First-principles data

ThRhPd2 in #123
functional: the RPA on formation and cohesion (on r2SCAN's orbitals)
formation energy by the RPA: -0.86 eV per atom

Na3IrB in #129
functional: the RPA on formation and cohesion (on r2SCAN's orbitals)
formation energy by the RPA: -0.09 eV per atom
cohesive energy by the RPA: 3.26 eV per atom

YCoAl5 in #123
functional: the RPA on formation and cohesion (on r2SCAN's orbitals)
remark: from ferromagnetic hcp Co
formation energy by the RPA: -0.49 eV per atom

Sr2N in #166
functional: the RPA on formation and cohesion (on r2SCAN's orbitals)
formation energy by the RPA: -0.62 eV per atom
cohesive energy by the RPA: 3.23 eV per atom

nisbite (NiSb2)
functional: the RPA on formation and cohesion (on r2SCAN's orbitals)
formation energy by the RPA: -0.21 eV per atom
cohesive energy by the RPA: 3.45 eV per atom
experiment: formation enthalpy -74.1 kJ/mol, or -0.256 eV/atom (ε)

VO in #59
functional: the RPA on formation and cohesion (on r2SCAN's orbitals)
remark: from bcc V and O2 molecules
formation energy by the RPA: -1.99 eV per atom
experiment: VO (face-centred cubic, Fm-3m): formation enthalpy -2.238 eV/atom (298 K)

ScS in #194
functional: the RPA on formation and cohesion (on r2SCAN's orbitals)
formation energy by the RPA: -1.99 eV per atom
cohesive energy by the RPA: 5.32 eV per atom
experiment: ScS (NaCl type, Fm-3m): formation enthalpy -413 kJ/mol (298 K)